Crystal & Symmetry & Functional & Result \\
\hline
Rh2Ni3La & P6/mmm, hexagonal & r2SCAN & formation energy -0.26 eV per atom \\
AlCaSiN3 & Cc, monoclinic & r2SCAN+U ΔSCF estimate, scaled to measurement & estimated energy of Eu²⁺'s lowest 4f-5d absorption 2.24 eV \\